DFT results

Compound; Case; Functional; Remark; Binding energy offset of the cobalt 2p3/2 photoemission peak from the substrate's own peak [eV]
pristine Co(0001); "surface Co atom (bonded to 9 Co, and to Pt of the adsorbate; 0.1 Å below the adsorbate-free surface's top heavy atom) beside reacted Pt(MeCp)Me3 (split into C7H10Pt (on Co) and 2 × CH3 (on Co)), coverage 1.19 × 10¹⁴ cm⁻²"; PBEsol ΔSCF on r²SCAN+rVV10 geometries; "its lab check passed, but had no case like this; other products may be lower; about the mean of a spin-split line"; 0.00
clean Si-Co-Si trilayer-terminated CoSi₂(111); "surface Co atom (bonded to 7 Si, and to Zr of the adsorbate; 0.4 Å below the adsorbate-free surface's top heavy atom) beside intact adsorbed ZrCl4, coverage 0.91 × 10¹⁴ cm⁻²"; PBEsol ΔSCF on r²SCAN+rVV10 geometries; "its lab check passed, but had no case like this; at best metastable, as a reacted form is lower"; 0.13